Q: What does DFT-PBEsol give for randomly distributed C interstitials in WSi2 (tungsten disilicide) [I4/mmm] (3.2 per 100 lattice sites) (remark: the interstitials may not be on their most stable site)?
A: The root-mean-square displacement of the atoms from their lattice sites is 0.09 Å, the largest principal strain against the perfect crystal at equal volume (in any cell, uncertain by up to 2 points) is 1.0 %, the mean number of Si neighbors of an interstitial is 3.1 and the mean number of W neighbors of an interstitial is 2.

Q: What does r2SCAN+rVV10 give for CH3F/α-cristobalite SiO2(101), single-silanol density 4.9 nm⁻² (coverage 0.61 per nm², intact)?
A: The net Bader charge on the adsorbate is 0.01 e and the vacuum level shift on adsorption is -0.18 eV.

Task: estimate the B2GP-PLYP-D3(BJ)//ωB97X-D3(BJ) result for gaseous Mo(MeCp)(CO)2 (name: dicarbonyl(methylcyclopentadienyl)molybdenum).
Answer: vertical ionization energy 7.13 eV

Q: What does LAK on r2SCAN geometries give for an O atom (bonded to 2 Ga and 1 Zn; 3.61 Å from the defect) at an O vacancy (charge 0; the missing O was bonded to 1 In, 1 Ga and 1 Zn; nearest metals Zn at 1.6 Å, Ga at 1.8 Å, In at 2.5 Å, Zn at 2.6 Å and In at 3.1 Å) in reduced-density amorphous InGaZnO4 (ρ = 5.24 g cm⁻³) (remark: such values missed their lab check; a learned potential made the glass)?
A: The quadrupole coupling C_Q of ¹⁷O is 4.47 MHz.

Task: estimate the B3LYP-D4/C-PCM with no outer waters result for [BiF(H2O)7]2+ (solvent: water) (dodecahedral, singlet).
Answer: O-H bond length of the most positive H 0.972 Å, zero-point energy 441.9 kJ/mol and coordination number of Bi 8

Q: What does r2SCAN-D4//PBE0-D3(BJ) give for the gas-phase reaction SiH3OCH(CH2N(CH3)2)(CH3) → CH3N(CH3)CH2C(CH3)O + SiH4 (remark: not checked against measurements)?
A: The reaction enthalpy at 298 K is 143.7 kJ/mol.

Q: What does PBE0-D3(BJ) give for the gas-phase reaction Mg(tBu)2 → MgH(tBu) + Me2C=CH2 (remark: not checked against measurements)?
A: The reaction enthalpy at 298 K is 70.2 kJ/mol and the reaction entropy at 298 K and 1 bar is 166 J/(mol K).

Task: estimate the r2SCAN on r2SCAN+rVV10 geometries result for a surface Ni atom (bonded to 6 Al and 3 Ni, and to C of the adsorbate; 0.1 Å below the adsorbate-free surface's top heavy atom; one of 2 alike) beside reacted CF (split into C (on Al and Ni) and F (on Al)) on bare NiAl(110) (coverage 1.08 per nm²) (remark: other products may be lower).
Answer: Bader charge of Ni (ground state) -1.07 e and Bader charge of Ni (with the core hole, counting its charge) -0.52 e